With optB88-vdW, we obtain for MoNbTi$_2$O$_8$ [No. 12] a volume of 11.2 Å³ per atom.

Calculations on Cd$_3$Zn$_2$S$_3$Se$_2$ [No. 160] (uniaxial [1$\bar{1}$00] strain of -3%) with mBJ yield a hole mass (harmonic mean over directions) of 0.492 m_e.

When Rb (Im-3m) is measured, the bulk modulus is 2.6 GPa (cubic, 298 K). With r2SCAN+D3(BJ), we obtain for body-centered cubic elemental rubidium a bulk modulus of 3 GPa.

Calculations on RbKS$_3$ [No. 36] (uniaxial [001] strain of -1.5%) with HSE06@PBE yield a calculated band gap of 2.40 eV.

When AlN (P63mc) is measured, the shear modulus is 131 GPa (ceramic, average over several tests, plate impact tests), the Young's modulus is 345 GPa (298 K), the Poisson's ratio is 0.24 (ceramic, 298 K, hot-pressed) and the longitudinal speed of sound is 10400 m/s (single crystal, thickness extensional mode). Calculations on layered hexagonal aluminium nitride [No. 194] with AM05 yield a shear modulus (Hill average) of 124.1 GPa, a Young's modulus (Hill average) of 312.1 GPa, an energy relative to the wurtzite structure of 88.55 meV/atom, a Poisson's ratio (Hill average) of 0.257 and a longitudinal speed of sound in a polycrystal of 10.44 km/s.

With PBE+D3(BJ), we obtain for BiSbSeTe$_2$ [No. 11] a volume of 30.8 Å³ per atom.

Calculations on Sc3AlN4 [I4/mmm] (+1% biaxial strain in the (001) plane) with PBEsol yield a volume of 10.7 Å³ per atom.

Calculations on Sb$_4$AlGaN$_3$P$_3$ [No. 156] with PBEsol+D3(BJ) (remark: doubtful: it includes the strain energy of another functional's geometry) yield a formation energy of 0.22 eV per atom.